| formula | system | functional | remark | result |
|---|---|---|---|---|
| gas-phase reaction SiI2 → SiI + I | - | ωB97M(2)//PBE0-D3(BJ) | - | reaction enthalpy at 298 K 273.3 kJ/mol |
| gas-phase reaction Al(C2H5)2(CH3) → Al(C2H5)2 + CH3 | - | r²SCAN-D4//PBE0-D3(BJ) | not checked against measurements | reaction enthalpy at 298 K 318.9 kJ/mol |
| gas-phase reaction Zr(NEtMe)4 + H2O → Zr(NEtMe)3(OH) + HNEtMe | - | PBE0-D3(BJ) | not checked against measurements | reaction enthalpy at 298 K -62.2 kJ/mol; reaction entropy at 298 K and 1 bar 40 J/(mol K) |
| gas-phase reaction Co(Me-amd)2 → Co(Me-amd)(CH3) + CH3NCNCH3 | Me-amd: N,N'-dimethylacetamidinate | r²SCAN+rVV10//PBE0-D3(BJ) | not checked against measurements; a ground state's spin is unsure | reaction enthalpy at 298 K 230.2 kJ/mol |